{"compound": "ScCuGa4", "space_group": "No. 139", "method": "r²SCAN", "ρ(300 K) [μΩ·cm]": 13}
{"compound": "LaPt2B2C", "space_group": "No. 139", "method": "r²SCAN", "ρ(300 K) [μΩ·cm]": 32}
{"compound": "Zr3Be2Ge2", "space_group": "No. 71", "method": "GGA-PBEsol", "ρ(300 K) [μΩ·cm]": 20}
{"compound": "V2H", "space_group": "No. 21", "method": "r²SCAN", "ρ(300 K) [μΩ·cm]": 18}
{"compound": "DyZnGa", "space_group": "No. 186", "method": "GGA-PBEsol", "ρ(300 K) [μΩ·cm]": 19}
{"compound": "skutterudite-type NiP3", "method": "r²SCAN", "ρ(300 K) [μΩ·cm]": 66}
{"compound": "Li2PtAg2", "space_group": "R-3m", "method": "r²SCAN", "ρ(300 K) [μΩ·cm]": 4}
{"compound": "HoPdGa", "space_group": "No. 62", "method": "r²SCAN", "ρ(300 K) [μΩ·cm]": 41}
{"compound": "Zr7B10S2", "space_group": "No. 164", "method": "r²SCAN", "ρ(300 K) [μΩ·cm]": 10}
{"compound": "Na5Ca2N", "space_group": "No. 166", "method": "GGA-PBEsol", "ρ(300 K) [μΩ·cm]": 6}
{"compound": "LiAg4", "space_group": "No. 139", "method": "r²SCAN", "ρ(300 K) [μΩ·cm]": 4}
{"compound": "Sm2BiTe", "space_group": "No. 166", "method": "r²SCAN", "ρ(300 K) [μΩ·cm]": 29}
{"compound": "Sc3ReC4", "space_group": "No. 71", "method": "r²SCAN", "ρ(300 K) [μΩ·cm]": 34}
{"compound": "PmMgGe", "space_group": "I4/mmm", "method": "r²SCAN", "ρ(300 K) [μΩ·cm]": 46}
{"compound": "Mg2Ni9Ga8", "space_group": "No. 166", "method": "r²SCAN", "ρ(300 K) [μΩ·cm]": 10}
{"compound": "CoNi4Zn2Si8", "space_group": "No. 119", "method": "r²SCAN", "ρ(300 K) [μΩ·cm]": 12}